Simulation summary

[dielectric-dependent range-separated hybrid r²SCAN] Cr substituting for N in free-standing single-layer h-BN: equilibrium charge state at midgap = 0.00 e, upper end of the range of stable charges = 2 e, q_min (stable charge states) = -1 e
[scalar-relativistic r²SCAN] isolated neutral Mn–Xe atom pair, for the lowest-energy unrestricted determinant found: expectation value of the S² operator with the atoms 1.3 Å apart = 3.76, expectation value of the S² operator with the atoms 1.4 Å apart = 3.76, expectation value of the S² operator with the atoms 1.5 Å apart = 3.76, expectation value of the S² operator with the atoms 1.6 Å apart = 3.77, expectation value of the S² operator with the atoms 1.8 Å apart = 8.77, expectation value of the S² operator with the atoms 2 Å apart = 8.79
[ωB97M-V without VV10//ωB97X-D3(BJ)] gaseous B2H6, name: diborane (remark: not checked against measurements): isotropic static electronic polarizability = 5.02 Å^3
[r2SCAN meta-GGA] junction of (111)-oriented fcc iridium with (110)-oriented C11b-phase WSi2, listed bottom to top, 3:1 surface-cell match, strain ≤ 2.3%, close-packed rows parallel (remark: this method missed its lab check; an idealized interface): W_adh, WSi2 on Ir = 4.77 J m⁻²